HSE06 hybrid DFT predicts that BaAg₂AlSe₄(001) (I222, #23) (film thickness 12.0 Å) has a calculated energy gap of 0.00 eV.
optB88-vdW predicts that Pd₂Au₂Cu(110) (C2/m, #12) (film thickness 10.6 Å) has a calculated energy gap of 0.00 eV.